DFT results

Q: What does r²SCAN give for Al4Ce2Ge2Ni [I4/mmm, No. 139]?
A: The elongation of the equilibrium shape is 1, the flatness of the equilibrium shape is 1.24, the share of the equilibrium shape on its main form of face is 24 %, the mean surface energy of the equilibrium shape is 1.136 J/m², the formation energy of a 5 nm particle is -0.487 eV per atom and the sphericity of the equilibrium shape is 0.94.

Q: What does r²SCAN+rVV10 give for Al2BaIn2 [I4/mmm, No. 139]?
A: The elongation of the equilibrium shape is 1.19, the flatness of the equilibrium shape is 1, the mean surface energy of the equilibrium shape is 0.84 J/m², the formation energy of a 5 nm particle is -0.220 eV per atom, the sphericity of the equilibrium shape is 0.94 and the share of the equilibrium shape on {001} is 0.5 %.

Task: estimate the r²SCAN result for Hf3CuO [Cmcm].
Answer: elongation of the equilibrium shape 1, flatness of the equilibrium shape 1.165, share of the equilibrium shape on its main form of face 23 %, mean surface energy of the equilibrium shape 1.85 J/m², formation energy of a 5 nm particle -0.975 eV per atom and sphericity of the equilibrium shape 0.94

Q: What does r²SCAN give for Ga4NbO8 [C2/m, No. 12] (remark: with most of the surface rearranged)?
A: The elongation of the equilibrium shape is 1, the flatness of the equilibrium shape is 1.245, the share of the equilibrium shape on its main form of face is 27 %, the mean surface energy of the equilibrium shape is 0.98 J/m², the formation energy of a 5 nm particle is -2.133 eV per atom and the sphericity of the equilibrium shape is 0.90.